Calculated properties

LiNaO6Ta2 (R3, no. 146) was studied in DFT-PBEsol, where its bulk modulus B0 equals 121 GPa.
Within DFT-r2SCAN, a (110)-oriented surface of CaH2 (calcium hydride) (Fm-3m, no. 225) (22.8 Å thick) is found to have an electron affinity of 2.10 eV.
Within r²SCAN+D3(BJ), a sheet of Sn2SeS3 is found to have an electron affinity of 5.20 eV.
Within DFT (LDA), I_Se in Mo2S3Se (P-3m1, no. 164) (substituted fraction x = 1/6) (remark: doubtful) is found to have a total spin magnetic moment of the cell of 0.250 Bohr magnetons and a largest atomic spin magnetic moment of 0.039 Bohr magnetons.
Sn4Te3S (Pm-3m) was studied in PET-OMat-S (machine-learned potential), where its volume equals 31.0 Å^3/atom.
O6Si2Ti (C2, no. 5) was studied in SevenNet-0 (machine-learned potential), where its volume equals 15.9 Å^3/atom.
A sheet of SnCuO2 (Cm) (2 layers) was studied in DFT (LDA), where its cleavage energy Ecl equals 0.41 J/m².
A nanosheet of CdCl2-type cobalt dichloride (2-layer) was studied in LDA (VWN), where its net spin moment equals 1.00 Bohr magnetons per atom.